A surface Ru atom (bonded to 9 Ru, and to C of the adsorbate; level with the adsorbate-free surface's top heavy atom) beside intact adsorbed ZrCp(NMe2)3 on bare Ru(0001) slab (coverage 0.99 per nm²) was studied in r2SCAN on r2SCAN+rVV10 geometries (remark: partly dissociated, with a bond stretched by over 18%), where its Ru Bader charge (ground state) equals 0.01 e and its Ru Bader charge (core-hole state, incl. hole charge) equals -0.27 e.